We ran HSE06 on Nb_In in ordered In0.5Al0.5P [P-4m2] and found that its d_NN(Nb–P) at q = -1 is 2.48 Å and its Δr(Nb) from the lattice site, q = -1 is 0.03 Å.

We ran r2SCAN on Nb_Al in ordered Ga0.25Al0.75P [P-43m] (atomically ordered alloy) and found that its d_NN(Nb–P) at q = +1 is 2.44 Å, its Δr(Nb) from the lattice site, q = +1 is 0.01 Å, its d_NN(Nb–P) at q = 0 is 2.47 Å and its Δr(Nb) from the lattice site, q = 0 is 0.01 Å.